First-principles data

InGa3N4 in Cm, ε_biax = -0.5% in the (100) plane by GFN1-xTB (tight binding) → energy relative to the unstrained cell 0.395 meV/atom, mean in-plane stress, positive in tension -0.932 GPa